Ni-Nb-W-Al compound Ni4NbWAl6 (C2/m, #12), on the lattice of Ti4NbWAl6 / HISS / electronic DOS in a window of about ±0.4 eV centered on the Fermi energy 0.340 states/eV per atom
vanadium ruthenium iridium oxide VRuIr2O8 (Immm, #71) / revTPSS / electronic DOS in a window of about ±0.4 eV centered on the Fermi energy 0.529 states/eV per atom / spin polarization near the Fermi level 14.50 % / maximum spin magnetic moment on a single atom 0.857 Bohr magnetons